compound  symmetry  system  theory  remark  result
Ni at the Σ9 (114)[1-10] symmetric tilt grain boundary in fcc Rh  -  substituting for Rh, 3.26 solute atoms per nm²  LDA  the functionals differ on the solute's moment  m_Ni, magnetic moment of the Ni solute 0.00 Bohr magnetons
Ru replacing Si at the coincidence-lattice interface between Si-terminated CoSi<sub>2</sub>(111) and N-terminated TaN(0001) in the WC structure  -  solute replacing Si, d = 1.8 Å from the interface plane, solute density 1/0.86 nm⁻², coincidence cell 7:12, twist 10.9°, ε(TaN) = -2.2%, -2.2%  r²SCAN  not checked against measurements; an idealized interface, with no sites tried inside the TaN; a lower structure may exist; the clean interface may be only metastable  ΔE<sub>seg</sub> from a substitutional site in bulk CoSi<sub>2</sub> (negative = attractive) -0.59 eV
protonolysis reaction YCl<sub>3</sub>(g) + HCOOH(g) → Y(HCOO)Cl<sub>2</sub>(g) + HCl(g)  -  -  PBE0-D3(BJ)//ωB97X-D3(BJ)  the same calculation in ωB97M-V missed its lab check on transition metals' reaction enthalpies  enthalpy change of the reaction at 298 K -46.1 kJ/mol
polar orthorhombic HfO<sub>2</sub>  Pca2<sub>1</sub>  vacancy–Sr defect pair (V<sub>O</sub>–Sr<sub>Hf</sub>), lowest-energy configuration for each charge state  DD-r2SCAN  not checked against measurements  lowest principal value of the force dipole tensor at defect charge q = -2, Fermi level at the top of the valence band (positive when it dilates the crystal) 11.2 eV; intermediate principal double-force moment of the defect (elastic dipole, positive = expansive), charge -2, Fermi level at the top of the valence band 17.1 eV; elastic dipole tensor, max. principal value (q = -2, E<sub>F</sub> at VBM, > 0 for expansion) 21.0 eV
cleavage of HCHO* into HCO* and H* on the (0001) face of ruthenium predosed with 1.9 chd per square nanometre  -  1.59 nm² cell, chd: 1,3-cyclohexadiene  RPBE//rev-vdW-DF2  not checked against measurements; an adsorbed state may be short-lived  reaction energy at infinite separation of the adsorbed species -0.48 eV
beta-Si<sub>3</sub>N<sub>4</sub>  P6<sub>3</sub>/m  B–Al defect pair (B<sub>Si</sub>–Al<sub>Si</sub>), charge -1, spin 1/2, about Cs symmetry, nucleus: N with 1 B at 1.59 Å and 2 Si at 1.73 Å, 2.58 Å from the atom with the most spin, mean of 2 alike  HSE  -  isotropic hyperfine parameter A<sub>iso</sub> of ¹⁴N 4.91 MHz; ¹⁴N dipolar HFCC A<sub>dip</sub> (A∥ = A<sub>iso</sub> + 2A_dip) 1.76 MHz; quadrupolar coupling constant C<sub>Q</sub> for nitrogen-14 -2.58 MHz; asymmetry of the EFG tensor 0.38; spin-up minus spin-down electron count in the atom's Voronoi cell 0.028 electrons; s-orbital spin population in the atom's PAW sphere 0.002 electrons
amorphous mixed oxide of indium, gallium and zinc in the atomic proportions 1:3:6  -  Zn atom (bonded to 4 O; 3.31 Å from the defect) at interstitial H (charge -1; as H on metal; nearest metals Ga at 1.6 Å, Ga at 2.0 Å, Ga at 2.9 Å, In at 3.0 Å and Zn at 3.3 Å)  LAK on r2SCAN geometries  such values missed their lab check; a learned potential made the glass; usually not the lowest form at this charge  ⁶⁷Zn quadrupolar coupling constant C_Q -32.7 MHz
α-quartz SiO<sub>2</sub>(10-10) surface with 7.6 vicinal Si-OH groups per nm²  -  etch step (*O)SiF3 + HCl(g) → *OH + SiClF3(g) (HCl breaking the last Si-O back bond; once the site has reacted with 2 HF), 1.31 nm² slab model  RPBE//r2SCAN+rVV10  r2SCAN+rVV10 missed its lab check on barriers; a higher saddle may lie on the way  E<sub>act</sub> (adsorbed reactants → TS) 1.54 eV; TS energy relative to isolated reactants 1.53 eV; activation energy of the reverse reaction starting from the adsorbed products 1.36 eV